First-principles data

1. NbNi3 [Pm-3n]: GGA-PBEsol (remark: without LO-TO splitting) highest Γ-point phonon frequency 371 1/cm
2. HfPtS₄ [P-3m1, No. 164]: HSE06+D3 lattice parameter along the a axis 3.564 angstrom, lattice constant c 11.27 angstrom, crystallographic density Dx 6.718 g cm⁻³, average nearest-neighbor distance 2.450 angstrom, shortest bond length from Pt to its first coordination sphere 2.378 angstrom, largest Pt–ligand distance in the first coordination shell 2.378 angstrom